Compound; Symmetry; Case; Functional; Remark; Result; lab value
orthorhombic ordered Zr₀.₅Ti₀.₅O₂; Pmn2₁; -; PBEsol; -; E_form -3.20 eV/atom; ZrTiO4 (Pbcn): formation enthalpy = -2024.1 kJ/mol (298 K)
alpha-WSi₂(001) surface; -; film thickness 7.9 Å; LDA; doubtful: it includes the strain energy of another functional's geometry; specific surface energy 2.75 J/m²; -
tetragonal Ag₃Br₂I; I4/mmm; -; PBEsol; -; "cell length a 4.115 angstrom; unit cell dimension c 17.18 angstrom; ρ 6.967 g/cm^3; mean distance to the closest neighbouring atom 2.811 angstrom; shortest interatomic distance d_min 2.762 angstrom"; -
AgHf2N3; R-3m; (11-20) surface, 9.8 Å film; PBEsol; -; EA 2.69 eV; -
cubic SrPbNiWO₆; F4̄3m; -; SCAN; -; E_form -2.21 eV/atom; -
tetragonal IrRhNiAl₃; P4mm; -; PET-OMat-S (machine-learned potential); -; stiffness matrix element C44 114.9 GPa; -
Ga8P6AsSb; Cm; -; PBE; -; mean bond length at the Ga site for 4-fold coordination 2.436 angstrom; -
monoclinic TiVSi₄; P2/c; -; MACE-MPA-0 (machine-learned potential); -; K0 162 GPa; -